- adsorbate-free rutile-type TiO2(110), ordered monolayer of the sulfonic acid C12H26O3S (R-SO3H → RSO3* + H*, R = dodecyl, H* on a surface anion), molecules packed at 5.23 per nm², 2 to a cell: r²SCAN+rVV10 on rev-vdW-DF2 geometries (remark: this kind of calculation missed its lab check; sensitive to the slab's thickness; such changes were mostly too negative; not every molecule is bonded to the surface; protons moved, so the layer isn't quite the equation's product) change in work function on coating (the step in the vacuum level, with no band bending) -1.15 eV
- hydroxylated (-111) face of monoclinic-phase ZrO2 bearing 4.5 bridging OH groups per square nanometer, Cl atom (bonded to Si, and to Zr of the surface; accepting an H bond from O) of intact adsorbed SiH2Cl2, areal coverage of 0.75 per square nanometer: PBEsol ΔSCF on r²SCAN+rVV10 geometries (remark: its lab check passed, but had no case like this; at best metastable, as a reacted form is lower; a bond of the surface opens) core-level Cl 2p3/2 binding energy (from the vacuum level of the adsorbate-free surface, calibrated to one measured line) 203.17 eV
- amorphous In-Ga oxide (In:Ga = 1:5), In atom (bonded to 6 O at 2.10 to 2.36 Å), defect-free, quenched sample 5: DFT-r2SCAN (remark: such values missed their lab check, which had only other elements; a learned potential made the glass) quadrupole coupling C_Q of ¹¹⁵In 185 MHz, field-gradient asymmetry η 0.46
- gas-phase EI fragmentation pathway YCl2(NiPr2) + e⁻ → [YCl2]⁺ + NiPr2 + 2e⁻: ωB97M-V//ωB97X-D3(BJ) (remark: not checked against measurements) thermochemical threshold energy at 0 K 10.53 eV